Compound; Space group; Case; Theory; Electron band mass [m_e]
Ag1 Hg1 I1 S1; Pmma; under biaxial strain of +1.6% in the (001) plane; SCAN; 0.27